DFT results

Within DFT-PBEsol, the (001) scheelite-type HfGeO4 surface (5.3 Å thick) is found to have an E_vac − E_VBM of 7.41 eV.

Within DFT-PBE, the (11-20) trigonal Ag1 As2 Co1 surface in P-3m1 (5.7 Å thick) is found to have a D(E) averaged from about 0.2 eV below to about 0.2 eV above E_F of 0.812 states/eV per atom.

the (100) monoclinic Ag2 Al1 As2 Ga1 I2 surface in C2 (15.3 Å thick) was studied in HSE06@PBE, where its calculated E_g (direct) equals 1.500 eV.

Within DFT-PBE, a neutral S vacancy (site 1 of 3) in HfZrS3Se in P3m1 (24-atom cell) (remark: doubtful) is found to have a total spin magnetic moment of the cell of 0.000 μB.

Within r2SCAN+rVV10, a slab model of the (010) surface of Fe1 Te2 (t ≈ 9 Å, outermost Te atoms replaced with Se) (remark: doubtful) is found to have an electron work function of 5.13 eV.

the (0001) hexagonal Mo3 Te3 Tl1 surface in P63/m (11.5 Å thick) was studied in revPBE, where its electron work function equals 4.29 eV.

monoclinic Ge1 Ni1 Pt1 Si1 in P21 was studied in DFT (LDA), where its unit cell dimension a equals 5.387 Å, its b equals 5.822 Å, its c-axis length equals 7.038 Å, its density equals 10.67 g cm⁻³, its mean nearest-neighbour distance equals 2.349 Å and its angle β between the conventional lattice vectors a and c equals 90.06 °.

Within DFT (LDA), the (010) surface of CuAl3 in C2/m (5.6 Å film) is found to have a D(E) averaged from about 0.2 eV below to about 0.2 eV above E_F of 0.396 states/eV per atom.

Within WC, a neutral Fe vacancy in FeAl6 in Cmcm (28-atom cell, Al-rich) (remark: doubtful: it includes the strain energy of another functional's geometry) is found to have a formation enthalpy of 1.15 eV.

Within DFT-PBE, the (010) surface of Hf2CuAl3 in Cm (8.6 Å film) (remark: doubtful: it includes the strain energy of another functional's geometry) is found to have a surface energy γ of 1.67 J/m².

Within DFT (LDA), the (11-20) WC-type NbN surface (14.6 Å thick) is found to have a surface energy γ of 3.39 J/m².

Within DFT-PBE, neutral oxygen at an interstitial site (O_i) in cubic Pb1 Zn1 in Pm-3m (supercell of 32 atoms) is found to have a D(E) averaged from about 0.4 eV below to about 0.4 eV above E_F of 0.449 states/eV per atom.

Within DFT-PBE, monoclinic Br5 Cl5 Rb2 Sn4 in Cm is found to have a calculated band gap of 2.81 eV.

Within PET-MAD-S 1.6 (machine-learned potential), rhombohedral C5 Nb1 Ta4 in R-3m is found to have an elastic stiffness c44 of 200.2 GPa and a Poisson's ratio from the Hill-averaged bulk and shear moduli of 0.268.

Mg2CdZnO4 in P4/mmm was studied in DFT-PBEsol, where its elastic stiffness c44 equals 87.40 GPa.

Ba2TiSnO6 in P4/mmm was studied in rigid-ion Morse (force field), where its mean atomic volume equals 13.4 A^3/atom.

Within DFT-r2SCAN, the (10-10) trigonal Al2 Cu1 surface in P-3m1 (7.4 Å thick) (remark: doubtful) is found to have an electron work function of 4.16 eV.

A neutral beryllium monovacancy (V_Be) (site 3 of 5) in monoclinic Be5 Cd1 O6 in Cm (supercell of 36 atoms) was studied in DFT-PBEsol, where its total spin magnetic moment of the cell equals 2 μB and its largest atomic spin magnetic moment equals 0.406 μB.

the (100) tetragonal Au1 Pb4 Rh1 surface in I422 (10.4 Å thick) was studied in DFT (LDA), where its D(E) averaged from about 0.2 eV below to about 0.2 eV above E_F equals 0.553 states/eV per atom.

In substituting for Mg in MgY2C2 in P-6m2 (1 in 7) was studied in MACE-MPA-0 (machine-learned potential), where its ΔE_sub equals -0.43 eV.

Within DFT-PBEsol, the (11-20) trigonal Au1 Cu1 In1 Sb1 surface in P3m1 (4.3 Å thick) is found to have an electron work function of 4.33 eV.

Within rSCAN, neutral hydrogen at an interstitial site (H_i) in hexagonal Fe2 O9 Se3 in P63/m (supercell of 28 atoms) (remark: not the ground state) is found to have a total spin magnetic moment of the cell of 19 μB and a largest atomic spin magnetic moment of 4.051 μB.

Within DFT-PBEsol, the (100) monoclinic Ge1 O4 Si1 surface in P21 (4.4 Å thick) is found to have a calculated band gap of 4.23 eV.

Within MS2, the (100) orthorhombic Mn1 O3 Se1 surface in Pnma (12.0 Å thick) (remark: not the ground state) is found to have an E_vac − E_VBM of 5.64 eV.

A neutral tellurium-on-tungsten antisite defect (Te_W) in trigonal S3 Ta1 Te1 W1 in P3m1 (supercell of 24 atoms) was studied in rev-vdW-DF2, where its D(E) averaged from about 0.4 eV below to about 0.4 eV above E_F equals 0.512 states/eV per atom.

A sheet of 2H-WSSe in P63mc (2 layers) was studied in DFT (LDA) (remark: doubtful), where its electron affinity χ equals 3.62 eV.

orthorhombic Cd4 Mg1 S1 Se4 in Imm2 was studied in PBE+D3 (remark: doubtful: it includes the strain energy of another functional's geometry), where its ΔE_f equals -0.77 eV atom⁻¹.

rhombohedral Hg1 K3 Sb3 Zn2 in R32 was studied in PET-OMat-S (machine-learned potential), where its ΔE_f equals -0.36 eV atom⁻¹.

Within WC, sodium replacing barium (Na_Ba) in rhombohedral B6 Ba2 Mg1 O12 in R-3 (1-in-4 replacement) (remark: doubtful: it includes the strain energy of another functional's geometry) is found to have a ΔE_sub of 5.82 eV.

A free-standing 2D crystal of FeOCl-type HfNCl (1 ML) was studied in PET-OMat-S+D3(BJ) (machine-learned potential), where its cleavage energy E_cl equals 0.25 J/m².

Within B3LYP, arsenic replacing selenium (As_Se) (site 1 of 3) in trigonal S2 Se3 Te1 Zn6 in P3m1 (1-in-9 replacement) (remark: doubtful) is found to have a calculated width of the largest electronic gap close to E_F of 1.154 eV, a total spin magnetic moment of the cell of 0.000 μB and a largest atomic spin magnetic moment of 0.110 μB.

Within HSEsol, the (11-20) trigonal As1 B2 Sb1 surface in P3m1 (7.1 Å thick) is found to have a calculated E_g (direct) of 1.768 eV.